Crystal; Theory; Interfacial spacing d [angstrom]
Al(001)/Mo2N(001) interface; r2SCAN+rVV10; 1.92
Nb(110)/BeO(10−10) interface; r2SCAN+rVV10; 2.37
Zr(0001)/O-terminated PtCoO2(01−11) interface; r2SCAN+rVV10; 1.07
Re(0001)/CeO2(111) interface; r2SCAN+rVV10; 1.29
Ni(111)/anatase-structured TiO2(001) interface; r2SCAN+rVV10; 1.71
Pt(111)/Si-terminated Ti3SiC2(0001) interface; r2SCAN+rVV10; 1.69
Fe(110)/Bi2O3(−101) interface; r2SCAN+rVV10; 1.42
Cr(110)/BeAl2O4(100) interface; r2SCAN+rVV10; 1.67